{"formula": "C2CrMoVW", "sg": "#99", "case": "on the lattice of NbMoVCrC2", "xc": "PBEsol", "remark": "without LO-TO splitting", "highest Γ-point phonon frequency [cm⁻¹]": 697}
{"formula": "As3PS6", "sg": "#6", "xc": "rVV10", "remark": "without LO-TO splitting", "highest Γ-point phonon frequency [cm⁻¹]": 412}